Computed values

alpha-bismuth telluride, I$_\text{Te}$, 3a site, 6-fold coordinated by Bi, average neighbour distance 3.27 Å, with elemental reservoirs
functional: rev-vdW-DF2 with HSE06 band edges
remark: not checked against measurements
defect formation enthalpy with the Fermi energy at midgap: -0.18 eV
most stable charge state with the Fermi level at midgap: 1 e

ordered Ga$_{0.125}$Al$_{0.875}$N in Cm, Mn$_\text{i}$, ordered alloy, elemental reference states for all atomic chemical potentials
functional: hybrid DFT (HSE06)
remark: a lower state may be missing; a hybrid suits this metal reservoir poorly; not checked against measurements
defect formation enthalpy with the Fermi energy at midgap: 5.53 eV
most stable charge state with the Fermi level at midgap: 2 e
ΔE$_f$(q = +4) with the Fermi energy at the VBM: -0.28 eV
ΔE$_f$(q = +3) with the Fermi energy at the VBM: -0.20 eV
ΔE$_f$(q = +2) with the Fermi energy at the VBM: 0.30 eV
ΔE$_f$(q = +1) with the Fermi energy at the VBM: 2.98 eV

ordered Mg$_{0.5}$Zn$_{0.5}$Se in P$\bar{4}$m2, Cu$_\text{Mg}$, ordered alloy, elemental reference states for all atomic chemical potentials
functional: hybrid DFT (HSE06)
remark: not checked against measurements
defect formation enthalpy with the Fermi energy at midgap: 2.54 eV
most stable charge state with the Fermi level at midgap: -1 e
ΔE$_f$(q = +1) with the Fermi energy at the VBM: 2.87 eV
ΔE$_f$(q = 0) with the Fermi energy at the VBM: 2.92 eV
ΔE$_f$(q = -1) with the Fermi energy at the VBM: 4.01 eV

ordered Ga$_{0.5}$Al$_{0.5}$Sb in P$\bar{4}$m2, Hf$_\text{Ga}$, ordered alloy, elemental reference states for all atomic chemical potentials
functional: r2SCAN+rVV10 with HSE06 band edges
remark: not checked against measurements
defect formation enthalpy with the Fermi energy at midgap: 1.28 eV
most stable charge state with the Fermi level at midgap: 1 e

zircon-type ZrSiO$_4$, Pd$_\text{Si}$, growth conditions chosen to minimise the dopant's formation energy, chemical potentials of -0.08 eV (Pd) and -7.11 eV (Si) referenced to the elements
functional: r2SCAN with HSE06 band edges
remark: not converged with the cell's size; not checked against measurements
defect formation enthalpy with the Fermi energy at midgap: 3.40 eV

ordered inverse spinel zinc orthostannate in P4$_1$22, Pd$_\text{Zn}$, 4a site, 6-fold coordinated by O, average neighbour distance 2.13 Å, with elemental reservoirs
functional: r2SCAN with HSE06 band edges
remark: not checked against measurements
defect formation enthalpy with the Fermi energy at midgap: 2.31 eV
most stable charge state with the Fermi level at midgap: 2 e

zinc-blende CdTe in F-43m, interstitial Zn, with the pure elements as reservoirs
functional: r2SCAN+rVV10 with HSE06 band edges
remark: a lower state may be missing; not checked against measurements
defect formation enthalpy with the Fermi energy at midgap: 1.02 eV
most stable charge state with the Fermi level at midgap: 2 e

luzonite-type Ga$_{0.75}$Al$_{0.25}$As, Mn$_\text{Al}$, ordered alloy, elemental reference states for all atomic chemical potentials
functional: r2SCAN with HSE06 band edges
remark: not checked against measurements
defect formation enthalpy with the Fermi energy at midgap: 0.82 eV
most stable charge state with the Fermi level at midgap: -1 e

B1 lead sulfide, As$_\text{S}$, atoms exchanged with reservoirs of the pure elements
functional: rev-vdW-DF2 with HSE06 band edges
remark: not checked against measurements
defect formation enthalpy with the Fermi energy at midgap: 1.33 eV
most stable charge state with the Fermi level at midgap: -1 e

cubic scandium oxide, K$_\text{i}$, atoms exchanged with reservoirs of the pure elements
functional: hybrid DFT (HSE06)
remark: a lower state may be missing; not checked against measurements
defect formation enthalpy with the Fermi energy at midgap: 3.89 eV
most stable charge state with the Fermi level at midgap: 1 e
ΔE$_f$(q = +1) with the Fermi energy at the VBM: 1.03 eV
ΔE$_f$(q = 0) with the Fermi energy at the VBM: 5.93 eV

CuAu-I Ga$_{0.5}$Al$_{0.5}$As, Re$_\text{Ga}$, ordered alloy, elemental reference states for all atomic chemical potentials
functional: rev-vdW-DF2 with HSE06 band edges
remark: not checked against measurements
defect formation enthalpy with the Fermi energy at midgap: 3.48 eV
most stable charge state with the Fermi level at midgap: 0.00 e

MgZn3Se4 in P-43m, Br on Se's site, an ordered alloy, with the pure elements as reservoirs
functional: r2SCAN with HSE06 band edges
remark: not checked against measurements
defect formation enthalpy with the Fermi energy at midgap: 0.09 eV
most stable charge state with the Fermi level at midgap: 1 e

1T-hafnium disulfide in P$\bar{3}$m1, K$_\text{Hf}$, atoms exchanged with reservoirs of the pure elements
functional: r2SCAN+rVV10 with HSE06 band edges
remark: a lower state may be missing; not checked against measurements
defect formation enthalpy with the Fermi energy at midgap: 5.93 eV
most stable charge state with the Fermi level at midgap: -3 e

wurtzite InN in P63mc, Ir on In's site, with the pure elements as reservoirs
functional: rev-vdW-DF2 with HSE06 band edges
remark: an unsure finite-size correction; not checked against measurements
defect formation enthalpy with the Fermi energy at midgap: 1.45 eV
most stable charge state with the Fermi level at midgap: 2 e

ordered AlSb$_{0.5}$As$_{0.5}$ in P$\bar{4}$m2, Er$_\text{Al}$, ordered alloy, elemental reference states for all atomic chemical potentials
functional: hybrid DFT (HSE06)
remark: the guest's 4f shell is frozen; not checked against measurements
defect formation enthalpy with the Fermi energy at midgap: -0.28 eV
most stable charge state with the Fermi level at midgap: 0.00 e
ΔE$_f$(q = 0) with the Fermi energy at the VBM: -0.28 eV

InAl3P4 in P-43m, Mo on Al's site, an ordered alloy, with the pure elements as reservoirs
functional: r2SCAN with HSE06 band edges
remark: not checked against measurements
defect formation enthalpy with the Fermi energy at midgap: 2.77 eV
most stable charge state with the Fermi level at midgap: 1 e